| crystal | space group | system | functional | remark | result |
|---|---|---|---|---|---|
| •Si≡Si3 defect near the SiO2/Si(001) interface in model 3 | - | 0.8 Å into the Si from interface 2, total charge 0, reaction: Si• + H2 → Si-H + H | r2SCAN+rVV10 | one path at one site in one model; the end was held apart, and is no minimum; the same calculation in HSE06 missed its lab check | energy change from the isolated neutral dangling bond and gaseous H2 to the final state 1.23 eV |
| α-cristobalite SiO2(101) surface with 4.9 single silanols/nm² | - | etch step (*O)3Si(OCH3) + HF(g) + H2O(g) → (*O)2SiF(OCH3) + *OH + H2O(g) (HF breaking the Si-O back bond, with H2O as the proton's relay), 1.63 nm² cell | HSE06-D3(BJ)//r2SCAN+rVV10 | not checked against measurements; a better way to the gas may need less; the product is barely a minimum | desorption energy E_des of the volatile product 0.52 eV |
| CF3COOH on hydroxylated monoclinic ZrO2(-111) with 4.5 bridging OH per nm² | - | coverage 0.75 per nm², reacted: split into C2O2F3 (on Zr) and H (on O), 1 O-H bond opened | HSE06-D3//r2SCAN+rVV10 | not checked against measurements; other products may be lower | energy change on reactive adsorption of the gas-phase molecule (negative if exothermic) -2.11 eV |
| gas-phase dissociative ionization e⁻ + FeCpH(CO) → FeH(CO) + Cp⁺ + 2 e⁻ | - | - | r2SCAN-D4//ωB97X-D3(BJ) | not checked against measurements | Eth (thermochemical, 0 K) 11.50 eV |
| amorphous oxide of In and Ga in the atomic ratio 2:1 | - | O atom (bonded to 3 In; 2.89 Å from the defect) at interstitial H (charge -1; as H on metal; nearest metals In at 1.9 Å, In at 1.9 Å, In at 2.8 Å, In at 3.0 Å and In at 3.3 Å) | HSE06 on r2SCAN geometries | such values missed their lab check; a learned potential made the glass; usually not the lowest form at this charge; includes a lasting rearrangement of the glass | ¹⁷O QCC (C_Q) 5.46 MHz |
| a-InGaZnO (In:Ga:Zn = 2:1:2) | - | O atom (bonded to 2 In, 1 Ga and 1 Zn; 3.22 Å from the defect) at an O vacancy holding one H (charge -1; as H on metal; the missing O was bonded to 3 In and 1 Ga; nearest metals Ga at 1.6 Å, In at 2.2 Å, In at 2.4 Å, In at 2.5 Å and Ga at 3.4 Å) | DFT (r2SCAN) | not checked against measurements; a learned potential made the glass; the structure isn't a minimum in HSE06; it may ionize in a larger cell; metals trap two of the electrons, and in HSE06 such forms are almost never as stable as charge +1; without the cell's charged background, about 0.2 eV higher per unit of positive charge; with the core hole its sign may differ | initial-state O 1s binding energy relative to the average for oxygen in the defect-free film -0.25 eV; initial-state O 1s core-level shift (CLS) from the same atom's binding energy in the pristine structure -0.20 eV |
| gaseous Ru(cod)(CO)2 | - | name: dicarbonyl(1,5-cyclooctadiene)ruthenium | binary-encounter-Bethe (BEB) theory on Hartree-Fock orbitals with an ωB97M-V threshold | not checked against measurements; Hartree-Fock's electronic state may differ from DFT's | maximum of the total ionization cross section σ_ion(E) for electron collisions 29.6 Å²; E(σ_max) for electron-impact ionization 80 eV |
| isolated Ni⁰–Zr⁰ atom pair | - | lowest electronic state found, head-on collision, by centre-of-mass energy | scalar-relativistic PBE0 | not checked against measurements | classical turning point at 1000 eV 0.599 Å; classical turning point at 3000 eV 0.4184 Å |
| alpha-Al2O3 | R-3c | interstitial Zn, charge +2, no free-carrier scattering, 1e20 defects/cm³ | PBEsol (partly with r2SCAN force constants) + T-matrix and Boltzmann transport | the same calculation in r2SCAN missed its lab check on dopants that give free carriers; the defect's scattering is probably a little low | mean phonon-defect scattering rate at 2 THz (force-constant perturbation only) 1.2 ns⁻¹; mean phonon-defect scattering rate at 3 THz (force-constant perturbation only) 6.2 ns⁻¹; mean phonon-defect scattering rate at 4 THz (force-constant perturbation only) 21 ns⁻¹; mean phonon-defect scattering rate at 6 THz (force-constant perturbation only) 170 ns⁻¹; mean phonon-defect scattering rate at 8 THz (force-constant perturbation only) 180 ns⁻¹; mean phonon-defect scattering rate at 12 THz (force-constant perturbation only) 200 ns⁻¹ |
| amorphous InGaZnO4 | - | O atom (bonded to 1 Ga and 3 Zn; 3.22 Å from the defect) at interstitial H (charge +1; as a hydroxyl; nearest metals Ga at 2.3 Å, Zn at 2.4 Å, Zn at 2.6 Å, In at 2.8 Å and In at 2.8 Å) | DFT (r2SCAN) | not checked against measurements; a learned potential made the glass; includes a lasting rearrangement of the glass; without the cell's charged background, about 0.2 eV higher per unit of positive charge; with the core hole its sign may differ | initial-state O 1s binding energy relative to the average for oxygen in the defect-free film 0.32 eV; initial-state O 1s core-level shift (CLS) from the same atom's binding energy in the pristine structure -0.14 eV |
| atomic Cl adsorbed on Ni/Si-terminated NiSi(111) precovered with 1.9 (Cp) per nm² | - | 1.54 nm² cell | rev-vdW-DF2 | - | minimum adsorbate–surface Cl–Si distance 2.13 Å |
| 5-layer stack of MoS2 in AbA CaC AbA BaB AcA stacking | - | sites lettered from the bottom, anions in capitals | DFT (LDA) | not checked against measurements | a (constrained to the monolayer lattice constant aML) 3.120 Å; electrostatic potential jump from the vacuum below to the vacuum above -82.8 mV; 2D polarization Pz (+z upward, normal to the layers) -0.733 pC/m |